Simulation summary

Compound  System  Functional  Volume per cation site (at the transition state) [Å³]  Theoretical band gap (at the transition state) [eV]
HfO2 (polar orthorhombic, No. 29) doped with Al and Mo on 12.5% and 6.25% of the cation sites respectively  zero external stress, one special quasi-random Hf26Al4Mo2O64 cell, domain-wall-free switching with interchange of the spacer and polar layers  r2SCAN+rVV10  33.82  2.30